compound; symmetry; method; result
Sb2Te2Se; R3m, no. 160; r2SCAN+rVV10; "root-mean-square displacement of Sb along one axis at 0 K 0.046 angstrom; root-mean-square displacement of Te along one axis at 0 K 0.041 angstrom; root-mean-square displacement of Se along one axis at 0 K 0.050 angstrom"
BaCu2S2; I4/mmm; DFT (r2SCAN); "root-mean-square displacement of Ba along one axis at 0 K 0.042 angstrom; root-mean-square displacement of Cu along one axis at 0 K 0.056 angstrom; root-mean-square displacement of S along one axis at 0 K 0.052 angstrom"
Ca2MnO3; Immm, no. 71; r2SCAN+U; "root-mean-square displacement of Ca along one axis at 0 K 0.044 angstrom; root-mean-square displacement of Mn along one axis at 0 K 0.047 angstrom; root-mean-square displacement of O along one axis at 0 K 0.059 angstrom"
MoMn2P12; C2/c, no. 15; DFT (r2SCAN); "root-mean-square displacement of Mo along one axis at 0 K 0.030 angstrom; root-mean-square displacement of Mn along one axis at 0 K 0.033 angstrom; root-mean-square displacement of P along one axis at 0 K 0.043 angstrom"
epsilon-bismuth oxide; -; DFT (r2SCAN); "root-mean-square displacement of Bi along one axis at 0 K 0.034 angstrom; root-mean-square displacement of O along one axis at 0 K 0.063 angstrom"
BaCa2SbP; P4mm; r2SCAN+rVV10; "root-mean-square displacement of Ba along one axis at 0 K 0.048 angstrom; root-mean-square displacement of Ca along one axis at 0 K 0.056 angstrom; root-mean-square displacement of Sb along one axis at 0 K 0.045 angstrom; root-mean-square displacement of P along one axis at 0 K 0.054 angstrom"
GdNiSb; F-43m, no. 216; DFT (r2SCAN); "root-mean-square displacement of Gd along one axis at 0 K 0.032 angstrom; root-mean-square displacement of Ni along one axis at 0 K 0.046 angstrom; root-mean-square displacement of Sb along one axis at 0 K 0.034 angstrom"
K3CuS2; R-3c, no. 167; r2SCAN+rVV10; "root-mean-square displacement of K along one axis at 0 K 0.067 angstrom; root-mean-square displacement of Cu along one axis at 0 K 0.054 angstrom; root-mean-square displacement of S along one axis at 0 K 0.063 angstrom"
BaLa2S4; I-42d, no. 122; r2SCAN+rVV10; "root-mean-square displacement of Ba along one axis at 0 K 0.036 angstrom; root-mean-square displacement of La along one axis at 0 K 0.037 angstrom; root-mean-square displacement of S along one axis at 0 K 0.053 angstrom"
BiInTe; Pnma, no. 62; r2SCAN+rVV10; "root-mean-square displacement of Bi along one axis at 0 K 0.039 angstrom; root-mean-square displacement of In along one axis at 0 K 0.045 angstrom; root-mean-square displacement of Te along one axis at 0 K 0.042 angstrom"
Ba2HfSnO6; Fm-3m, no. 225; DFT (r2SCAN); "root-mean-square displacement of Ba along one axis at 0 K 0.035 angstrom; root-mean-square displacement of Hf along one axis at 0 K 0.026 angstrom; root-mean-square displacement of Sn along one axis at 0 K 0.028 angstrom; root-mean-square displacement of O along one axis at 0 K 0.059 angstrom"
SmSI; R-3m, no. 166; r2SCAN+rVV10; "root-mean-square displacement of Sm along one axis at 0 K 0.038 angstrom; root-mean-square displacement of S along one axis at 0 K 0.051 angstrom; root-mean-square displacement of I along one axis at 0 K 0.045 angstrom"
CaMg2Sb2; P-3m1; r2SCAN+rVV10; "root-mean-square displacement of Ca along one axis at 0 K 0.056 angstrom; root-mean-square displacement of Mg along one axis at 0 K 0.061 angstrom; root-mean-square displacement of Sb along one axis at 0 K 0.039 angstrom"
ZnInAlSe4; I-4, no. 82; r2SCAN+rVV10; "root-mean-square displacement of Zn along one axis at 0 K 0.049 angstrom; root-mean-square displacement of In along one axis at 0 K 0.041 angstrom; root-mean-square displacement of Al along one axis at 0 K 0.053 angstrom; root-mean-square displacement of Se along one axis at 0 K 0.044 angstrom"
Eu2FeH6; Fm-3m, no. 225; DFT (r2SCAN); "root-mean-square displacement of Eu along one axis at 0 K 0.036 angstrom; root-mean-square displacement of Fe along one axis at 0 K 0.042 angstrom; root-mean-square displacement of H along one axis at 0 K 0.135 angstrom"
Ba2CaB2S6; C2/m; DFT (r2SCAN); "root-mean-square displacement of Ba along one axis at 0 K 0.044 angstrom; root-mean-square displacement of Ca along one axis at 0 K 0.054 angstrom; root-mean-square displacement of B along one axis at 0 K 0.061 angstrom; root-mean-square displacement of S along one axis at 0 K 0.059 angstrom"
cesium hexachlororhenate (Cs2ReCl6); Fm-3m, no. 225; r2SCAN+rVV10; "root-mean-square displacement of Cs along one axis at 0 K 0.049 angstrom; root-mean-square displacement of Re along one axis at 0 K 0.037 angstrom; root-mean-square displacement of Cl along one axis at 0 K 0.061 angstrom"
Cu3Si; Pm-3m; DFT (r2SCAN); "root-mean-square displacement of Cu along one axis at 0 K 0.043 angstrom; root-mean-square displacement of Si along one axis at 0 K 0.051 angstrom"
Ba6Mg23; Fm-3m, no. 225; DFT (r2SCAN); "root-mean-square displacement of Ba along one axis at 0 K 0.045 angstrom; root-mean-square displacement of Mg along one axis at 0 K 0.068 angstrom"
NiWO4; P2/c; r2SCAN+U; "root-mean-square displacement of Ni along one axis at 0 K 0.039 angstrom; root-mean-square displacement of W along one axis at 0 K 0.026 angstrom; root-mean-square displacement of O along one axis at 0 K 0.052 angstrom"
Cu2HgSiS4; I-42m, no. 121; DFT (r2SCAN); "root-mean-square displacement of Cu along one axis at 0 K 0.054 angstrom; root-mean-square displacement of Hg along one axis at 0 K 0.043 angstrom; root-mean-square displacement of Si along one axis at 0 K 0.047 angstrom; root-mean-square displacement of S along one axis at 0 K 0.050 angstrom"
Ca(OH)2; C2/c; DFT (r2SCAN); "root-mean-square displacement of Ca along one axis at 0 K 0.050 angstrom; root-mean-square displacement of O along one axis at 0 K 0.066 angstrom; root-mean-square displacement of H along one axis at 0 K 0.153 angstrom"
BaTb2O4; Pnma, no. 62; DFT (r2SCAN); "root-mean-square displacement of Ba along one axis at 0 K 0.036 angstrom; root-mean-square displacement of Tb along one axis at 0 K 0.030 angstrom; root-mean-square displacement of O along one axis at 0 K 0.058 angstrom"
NiVO4; C2/m, no. 12; r2SCAN+U; "root-mean-square displacement of Ni along one axis at 0 K 0.036 angstrom; root-mean-square displacement of V along one axis at 0 K 0.037 angstrom; root-mean-square displacement of O along one axis at 0 K 0.058 angstrom"
K2LiAlH6; R-3m; DFT (r2SCAN); "root-mean-square displacement of K along one axis at 0 K 0.061 angstrom; root-mean-square displacement of Li along one axis at 0 K 0.093 angstrom; root-mean-square displacement of Al along one axis at 0 K 0.055 angstrom; root-mean-square displacement of H along one axis at 0 K 0.144 angstrom"
BaSrAl4O8; Imm2; DFT (r2SCAN); "root-mean-square displacement of Ba along one axis at 0 K 0.040 angstrom; root-mean-square displacement of Sr along one axis at 0 K 0.040 angstrom; root-mean-square displacement of Al along one axis at 0 K 0.043 angstrom; root-mean-square displacement of O along one axis at 0 K 0.059 angstrom"
CsPO2S; P-1, no. 2; r2SCAN+rVV10; "root-mean-square displacement of Cs along one axis at 0 K 0.052 angstrom; root-mean-square displacement of P along one axis at 0 K 0.049 angstrom; root-mean-square displacement of O along one axis at 0 K 0.068 angstrom; root-mean-square displacement of S along one axis at 0 K 0.065 angstrom"
PbSnS3; Pnma, no. 62; r2SCAN+rVV10; "root-mean-square displacement of Pb along one axis at 0 K 0.040 angstrom; root-mean-square displacement of Sn along one axis at 0 K 0.038 angstrom; root-mean-square displacement of S along one axis at 0 K 0.052 angstrom"
Sr2Cu2CoO2Se2; I4/mmm, no. 139; DFT (r2SCAN); "root-mean-square displacement of Sr along one axis at 0 K 0.041 angstrom; root-mean-square displacement of Cu along one axis at 0 K 0.059 angstrom; root-mean-square displacement of Co along one axis at 0 K 0.046 angstrom; root-mean-square displacement of O along one axis at 0 K 0.062 angstrom; root-mean-square displacement of Se along one axis at 0 K 0.044 angstrom"
Na3NbO4; C2/m; DFT (r2SCAN); "root-mean-square displacement of Na along one axis at 0 K 0.064 angstrom; root-mean-square displacement of Nb along one axis at 0 K 0.034 angstrom; root-mean-square displacement of O along one axis at 0 K 0.056 angstrom"
TbMoB4; Pbam, no. 55; DFT (r2SCAN); "root-mean-square displacement of Tb along one axis at 0 K 0.028 angstrom; root-mean-square displacement of Mo along one axis at 0 K 0.028 angstrom; root-mean-square displacement of B along one axis at 0 K 0.053 angstrom"
BaYCuTe2Se; Cmcm, no. 63; r2SCAN+rVV10; "root-mean-square displacement of Ba along one axis at 0 K 0.041 angstrom; root-mean-square displacement of Y along one axis at 0 K 0.041 angstrom; root-mean-square displacement of Cu along one axis at 0 K 0.056 angstrom; root-mean-square displacement of Te along one axis at 0 K 0.039 angstrom; root-mean-square displacement of Se along one axis at 0 K 0.042 angstrom"